Crystal  Space group  Case  Theory  Remark  Isotropic ⁷³Ge hyperfine coupling a [MHz]  Axial ⁷³Ge hyperfine coupling b (A∥ = a + 2b) [MHz]
diamond-cubic Ge  Fd-3m  interstitial vanadium (V, which isn't a vacancy), at the measured lattice, charge +1, spin 2, about Td symmetry, nucleus: Ge with 4 Ge at 2.45 Å, 6.33 Å from the atom with the most spin, mean of 24 alike  DD-PBE0 on HSE06 geometries  a mean over unlike nuclei or directions; the isotropic part lacks core polarization  -0.63  -0.04
α-quartz GeO2  P3_121  Y on the Ge site (YGe), charge +1, spin 1, about C1 symmetry, nucleus: Ge with 4 O at 1.73 to 1.78 Å, 1.78 Å from the atom with the most spin  DD-PBE0 on HSE06 geometries  a lower, rearranged state exists; the ground state is unsure; the isotropic part lacks core polarization  12.6  -0.28
zinc-blende SiGe  -  Mn on the Si site (MnSi), an ordered alloy, charge +1, spin 1, about Td symmetry, nucleus: Ge with 3 Si at 2.39 Å and 1 Mn at 2.51 Å, 2.51 Å from the atom with the most spin, mean of 4 alike  HSE  may be spin-contaminated; the isotropic part lacks core polarization  17.9  6.51